Computed values

Formula  Symmetry  System  measured  Method  Calculated band gap [eV]
AlN  P42/mnm  pressurized to 12 GPa  AlN (wurtzite, P63mc) at ambient pressure: band gap = 6.2 eV (298 K)  HSE06  5.6
Ga4AlN5  Imm2  -  Al0.2Ga0.8N (alloy, P63mc): optical gap = 3.88 eV (film, 298 K, n-type, on sapphire, transmission cut-off near 320 nm, optical transmission)  r²SCAN+D3(BJ)  2.6
KNaHgF6  P312  -  -  HSE06  0.0
In5P2As2Sb  Cm  -  -  HISS  0.7